{"formula": "Ga4BiAs3", "sg": "P-43m", "case": "partner: MgO(001), face: (1 1 0)", "xc": "r²SCAN+rVV10", "work of adhesion to the MgO(001) surface from r2SCAN with the rVV10 van der Waals correction [J m-2]": 0.35, "wetting ratio W_ad/2γ with MgO(001) (r²SCAN+rVV10)": 0.26}